Computed values

With r2SCAN+D3(BJ), we obtain for orthorhombic ordered ZrNBr0.25Cl0.25I0.5 [Ama2, #40] a hole mass (harmonic mean over directions) of 0.481 m_e and an energy relative to the Fmm2 order of -2.370 meV/atom.
With PBEsol+SOC, we obtain for monoclinic Co1 Cu11 [C2/m, #12] a density of states within about 0.4 eV of the Fermi level of 0.525 states/eV per atom, a largest spin moment on one atom of 1.275 μB and a largest orbital moment on one atom, in size of 0.133 μB.
With DFT-r2SCAN, we obtain for rhombohedral Ga2 N7 Sc3 Y2 [R3m, #160] (pressure: 6 GPa) a change in volume of -2.796 %.
Calculations on orthorhombic Ag1 Cd2 Mg1 Te4 [Ama2, #40] with DFT-PBEsol (remark: without LO-TO splitting) yield a top optical phonon of 244 cm⁻¹.
With rVV10, we obtain for tetragonal Co1 Fe2 Ge1 [P4/mmm, #123] a lowest optical phonon at the zone centre (negative if imaginary) of 146.7 cm⁻¹.
Calculations on cubic Co3 N1 Rh1 [Pm-3m, #221] with DFT-PBEsol yield a net moment of 1.14 μB per atom.
With DFT-HSE06, we obtain for orthorhombic Al8 Co1 Cu4 Rh3 [Imm2, #44] (+1.5% biaxial strain in (001), no Poisson relaxation) a density of states within about 0.4 eV of the Fermi level of 0.087 states/eV per atom.
Calculations on tetragonal Nb1 S1 Ti1 [P4/nmm, #129] with RPA@r2SCAN yield an energy of formation of -1.03 eV per atom.
With DFT-r2SCAN, we obtain for orthorhombic ordered CaAl1.5Ga2.5 [Amm2, #38] a longest distance from Ga to its first shell of neighbours of 2.615 Å.
Calculations on hexagonal Al1 P1 Ru3 Y1 [P-6m2, #187] with vdW-DF-C09 (remark: doubtful) yield a density of states within about 0.2 eV of the Fermi level of 0.897 states/eV per atom.
Calculations on tetragonal Ca1 Ir2 Pb7 [I4/mmm, #139] (at the lattice parameters of CaIr2In7) with DFT-PBEsol yield a density of states within about 0.2 eV of the Fermi level of 0.425 states/eV per atom.
With DFT-PBEsol, we obtain for monoclinic Mg2 O8 Si2 Sn1 [C2/m, #12] a calculated band gap of 3.46 eV.